Task: estimate the r2SCAN on HSE06 geometries result for fluorine at the carbon position (FC) in 4H-silicon carbide (4H polytype, charge 0, spin 1/2, on the quasi-cubic site of C, about Cs symmetry, nucleus: F with 1 Si at 1.65 Å, part of the defect, 2.27 Å from the atom with the most spin) (remark: in a test radical the isotropic part was over 25% off the all-electron value).
Answer: isotropic ¹⁹F hyperfine coupling a 161 MHz and axial ¹⁹F hyperfine coupling b (A∥ = a + 2b) 15.0 MHz

Task: estimate the r2SCAN result for a Zn atom (bonded to 5 O; to 4 O without the defect; 3.38 Å from the defect) at interstitial H (charge -1; as a hydroxyl; nearest metals Zn at 2.2 Å, Zn at 2.3 Å, In at 2.5 Å, Zn at 2.7 Å and Zn at 2.9 Å) in a-InGaZnO (In:Ga:Zn = 1:1:4) (remark: not checked against measurements; a learned potential made the glass; metals trap two of the electrons, and in HSE06 such forms are almost never as stable as charge +1; includes a lasting rearrangement of the glass; without the cell's charged background, about 0.2 eV higher per unit of positive charge; with the core hole its sign may differ).
Answer: initial-state Zn 1s binding-energy shift (relative to its element's mean in the defect-free film) -0.16 eV and initial-state Zn 1s binding-energy shift (relative to the same atom without the defect) -0.42 eV

Q: What does RPBE//rev-vdW-DF2 give for the reaction P2* → 2 P* on Si-terminated tetragonal WSi2(112) (remark: the surface itself rearranges)?
A: The activation barrier from the adsorbed reactant is 0.38 eV.

Q: What does LAK with a full core hole on r2SCAN geometries give for an O atom (neighbours Ga at 1.83 Å (which has 4 O), Zn at 1.98 Å (4 O), In at 2.18 Å (3 O); 3.72 Å from the defect) at an O vacancy (charge 0; the missing O was bonded to 3 In; nearest metals In at 1.9 Å, In at 2.0 Å, In at 3.0 Å, Zn at 3.3 Å and In at 3.6 Å) in low-density amorphous InGaZnO₄ (4.75 g/cm³) (broadening of 1 eV, energy axis shifted so the ZnO peak matches experiment) (remark: not checked against measurements; a learned potential made the glass)?
A: The peak cross-section of the O K-edge absorption (1st of 2 peaks) is 0.97 Mb and the peak cross-section of the O K-edge absorption (2nd of 2 peaks) is 0.49 Mb.

Task: estimate the ωB97M-V/SMD//B3LYP-D4 with no outer waters result for [OsO₄](aq) (singlet, tetrahedral structure).
Answer: intrinsic atomic orbital charge on Os 2.40 e and mean intrinsic atomic orbital charge per oxo ligand -0.60 e

Task: estimate the harmonic transition-state theory on r2SCAN+rVV10//rev-vdW-DF2 result for AlF₂(ads) → AlF(ads) + F(ads) on the W(110) surface (remark: the same calculation in rev-vdW-DF2 missed its lab check on barriers).
Answer: log10 of the forward rate constant in s⁻¹ (200 °C) 7.1, log10 of the forward rate constant in s⁻¹ (300 °C) 8.1, log10 of the forward rate constant in s⁻¹ (400 °C) 8.9 and log10 of the backward rate constant in s⁻¹ (300 °C, per site at unit coverages) 9.8

Q: What does HSE06 give for iodine at the silicon position (ISi) in hexagonal molybdenum disilicide (remark: an unsure finite-size correction; a charge may not be stable; this method missed its lab check)?
A: The transition level above valence band (+3/+2) is 0.30 eV, the transition level below conduction band (+3/+2) is 0.24 eV, the transition level above valence band (+2/+1) is 0.32 eV, the transition level below conduction band (+2/+1) is 0.21 eV, the transition level above valence band (+1/-1) is 0.38 eV and the transition level below conduction band (+1/-1) is 0.16 eV.

Task: estimate the harmonic transition-state theory on r2SCAN+rVV10//rev-vdW-DF2 result for the C₆H₆(a) + O(a) → cyclo[CCHCHCHCHCH](a) + OH(a) step on the Ru(101̄1) slab (remark: the same calculation in rev-vdW-DF2 missed its lab check on barriers).
Answer: log10 of the forward rate constant in s⁻¹ (200 °C, per site at unit coverages) -2.6, log10 of the forward rate constant in s⁻¹ (300 °C, per site at unit coverages) 0.1, log10 of the forward rate constant in s⁻¹ (400 °C, per site at unit coverages) 2.1 and log10 of the backward rate constant in s⁻¹ (300 °C, per site at unit coverages) 4.1

Task: estimate the ωB97M-V//ωB97X-D3(BJ) result for gaseous ZnEt(tBu) (name: (tert-butyl)(ethyl)zinc) (remark: the ion is at best metastable).
Answer: Zn 4s share of the extra electron's orbital in the relaxed anion 31 %, C 2p share of the extra electron's orbital in the relaxed anion 14 %, C 2s share of the extra electron's orbital in the relaxed anion 6 %, share of the extra electron's orbital in the relaxed anion that lies outside the free atoms' occupied shells 45 % and root-mean-square radius of the extra electron's orbital in the relaxed anion 2.8 Å

Task: estimate the harmonic transition-state theory on RPBE//rev-vdW-DF2 result for the reaction Mo(NH3)I* → Mo(NH2)I* + H* on Mo/N-terminated β-Mo2N(001).
Answer: log10 of the forward rate constant in s⁻¹ (200 °C) 3.2, log10 of the forward rate constant in s⁻¹ (300 °C) 4.6 and log10 of the forward rate constant in s⁻¹ (400 °C) 5.7

Q: What does r2SCAN+rVV10 give for polar orthorhombic (Pca21) ZrO₂ with Nd on 6.25% of the cation sites and compensating vacancies on 1.56% of the O sites (stress-free, one Zr₃₀Nd₂O₆₃ SQS, homogeneous ferroelectric reversal along the tetragonal-mediated path) (remark: 4f levels left out)?
A: The volume per cation site (at the transition state) is 34.50 Å³ and the calculated band gap (at the transition state) is 3.88 eV.

Task: estimate the r2SCAN result for an extra In atom in amorphous Ta2O5 (mean over cells' lowest sites) (remark: not checked against measurements; a learned potential made the glass).
Answer: transition level above valence band (+3/+1) 2.39 eV